Simulation summary

| crystal | case | method | remark | result |
|---|---|---|---|---|
| a-Si3N4 with 4.3 NH2/nm² and 4.3 NH/nm² | reaction N-H* + Ru(tmm)(CO)3 → N-Ru(CO)3(tmm·H)* (Ru(tmm)(CO)3 = tricarbonyl(trimethylenemethane)ruthenium) at a full inhibitor layer of HCOOH (bound by HCOOH + NH2* → CHO2* + NH3; 4.3 per nm²), 1.16 nm² cell | optB88-vdW//r2SCAN+rVV10 | not checked against measurements; from a constrained structure, not a true saddle; its edge-sharing tetrahedra may be unusually reactive; one patch of a glass that a learned potential made; the slab has a lower form; the true top may be higher | transition-state energy (relative to the separated reactants) 0.60 eV; activation barrier (from the adsorbed state) 1.40 eV; shift of the transition-state energy by the inhibitor (inhibited less uninhibited surface, each at its best site) 0.47 eV |
| clean (110) surface of tungsten | reaction AlCl3 → AlCl2* + Cl* at a full inhibitor layer of (dimethylamino)trimethylsilane (bound by SiMe3(NMe2) → SiC5H14N* + ½ H2; 2.0 per nm²), less one molecule per cell,, 1.48 nm² cell | rev-vdW-DF2//r2SCAN+rVV10 | not checked against measurements | transition-state energy (relative to the separated reactants) -2.79 eV; activation barrier (from the adsorbed state) 0.07 eV; reaction energy (from the separated reactants to the adsorbed products) -2.84 eV |
| bare TiN(100) surface | reaction RuCp2 → C10H9Ru* + H* (by C-H scission, with the H going to the surface's N; RuCp2 = bis(cyclopentadienyl)ruthenium) at a full inhibitor layer of pyridine (bound by pyridine → C5H4N* + ½ H2; 4.5 per nm²), less one molecule per cell,, 1.78 nm² cell | r2SCAN+rVV10 | not checked against measurements; a higher saddle may lie on the way; an unconfirmed saddle; other bonds change too; the inhibitors move aside, over an unknown barrier | transition-state energy (relative to the separated reactants) 1.48 eV; activation barrier (from the adsorbed state) 2.08 eV; shift of the transition-state energy by the inhibitor (inhibited less uninhibited surface, each at its best site) 1.25 eV |
| methylated amorphous SiO2 (a model of SiOCH), with 2.8 Si-CH3 and 1.4 OH per nm² | reaction O-H* + TiBr4 → O-TiBr3* + HBr at a full inhibitor layer of (dimethylamino)trimethylsilane (bound by SiMe3(NMe2) + H* → SiC3H9* + C2H7N; 0.7 per nm²), 1.45 nm² cell | rev-vdW-DF2//r2SCAN+rVV10 | not checked against measurements; one patch of a glass that a learned potential made; the slab may have a lower form | transition-state energy (relative to the separated reactants) 0.59 eV; activation barrier (from the adsorbed state) 1.05 eV; shift of the transition-state energy by the inhibitor (inhibited less uninhibited surface, each at its best site) 0.56 eV; reaction energy (from the separated reactants to the adsorbed products) 0.11 eV; reaction energy (from the separated reactants to the separated products) 0.47 eV |
| amorphous Al2O3 with 7.2 OH per nm² | reaction Mo(CO)6 → Mo(CO)5* + CO at a full inhibitor layer of butanoic acid (bound by nPrCOOH + OH* → C4H7O2* + H2O; 4.5 per nm²), less one molecule per cell,, 1.11 nm² cell | rev-vdW-DF2//r2SCAN+rVV10 | not checked against measurements; an unconfirmed saddle; one patch of a glass that a learned potential made; the reference layer relaxed to a lower form; the slab has a lower form | transition-state energy (relative to the separated reactants) 1.48 eV; activation barrier (from the adsorbed state) 2.13 eV |
| amorphous TiO2 surface with an OH density of 4.1 nm⁻² | reaction O-H* + MoCl5 → O-MoCl4* + HCl at a full inhibitor layer of acetylacetone (enol) (bound by Hacac + OH* → C5H7O2* + H2O; 2.0 per nm²), 1.46 nm² cell | rev-vdW-DF2//r2SCAN+rVV10 | not checked against measurements; one patch of a glass that a learned potential made | transition-state energy (relative to the separated reactants) -0.34 eV; activation barrier (from the adsorbed state) 0.41 eV; shift of the transition-state energy by the inhibitor (inhibited less uninhibited surface, each at its best site) 0.37 eV; reaction energy (from the separated reactants to the adsorbed products) -1.08 eV; reaction energy (from the separated reactants to the separated products) -0.86 eV |
| amorphous HfO2 with 6.7 OH per nm² | reaction O-H* + HfCp(NMe2)3 → O-Hf(C5H5)(NMe2)2* + HNMe2 (HfCp(NMe2)3 = (cyclopentadienyl)tris(dimethylamido)hafnium) at a full inhibitor layer of bis(dimethylamino)dimethylsilane (bound by SiMe2(NMe2)2 + H* → SiC4H12N* + C2H7N; 1.7 per nm²), 1.19 nm² cell | rev-vdW-DF2//r2SCAN+rVV10 | not checked against measurements; one patch of a glass that a learned potential made | transition-state energy (relative to the separated reactants) 1.51 eV; activation barrier (from the adsorbed state) 2.12 eV; shift of the transition-state energy by the inhibitor (inhibited less uninhibited surface, each at its best site) 2.91 eV |
| clean (0001) surface of ruthenium | reaction Ru(chd)(CO)3 → Ru(chd)(CO)2* + CO* (Ru(chd)(CO)3 = tricarbonyl(1,3-cyclohexadiene)ruthenium) at a full inhibitor layer of bis(dimethylamino)dimethylsilane (bound by SiMe2(NMe2)2 → SiC6H17N2* + ½ H2; 1.9 per nm²), 1.57 nm² cell | rev-vdW-DF2//r2SCAN+rVV10 | not checked against measurements; the inhibitors move aside, over an unknown barrier; the top may be a constrained point on the way into the layer | transition-state energy (relative to the separated reactants) 0.59 eV; shift of the transition-state energy by the inhibitor (inhibited less uninhibited surface, each at its best site) 4.03 eV |
| bare Mo(110) | reaction MoO2Cl2 → MoO2Cl* + Cl* at a full inhibitor layer of trimethoxy(phenyl)silane (bound by SiPh(OMe)3 → SiC9H13O3* + ½ H2; 1.3 per nm²), 1.54 nm² cell | rev-vdW-DF2//r2SCAN+rVV10 | not checked against measurements; an unconfirmed saddle | transition-state energy (relative to the separated reactants) -4.04 eV; activation barrier (from the adsorbed state) 0.23 eV |
| clean (111) surface of copper | reaction Hf(MeCp)2Me(OMe) → Hf(MeCp)2(OMe)* + Me* (Hf(MeCp)2Me(OMe) = methoxo(methyl)bis(methylcyclopentadienyl)hafnium) at a full inhibitor layer of acetic acid (bound by AcOH → C2H3O2* + ½ H2; 6.7 per nm²), less one molecule per cell,, 1.48 nm² cell | rev-vdW-DF2//r2SCAN+rVV10 | not checked against measurements; an unconfirmed saddle; the inhibitors move aside, over an unknown barrier | transition-state energy (relative to the separated reactants) 1.02 eV; activation barrier (from the adsorbed state) 1.60 eV; shift of the transition-state energy by the inhibitor (inhibited less uninhibited surface, each at its best site) 1.31 eV |
| Si52N56H16 supercell representing Si-rich amorphous SiN:H with 13 at% H | reaction Si-Si + HF → Si-F + H-Si of one molecule with one Si-Si bond, at one 2.33 Å bond picked as typical, with the attacked Si bonded to 3 N and 1 Si, and the leaving Si to 2 N and 2 Si at angles of 102°, 111° and 134° to the bond | rev-vdW-DF2 on r2SCAN+rVV10 geometries | barely checked against measurements; the glass is a bond-switching model; other bonds change too; probably about 0.2 eV too low, to judge by coupled cluster on molecules | transition-state energy (relative to the free gas and the empty glass) 1.22 eV; activation barrier (from the molecule's lowest state beside the bond) 1.66 eV |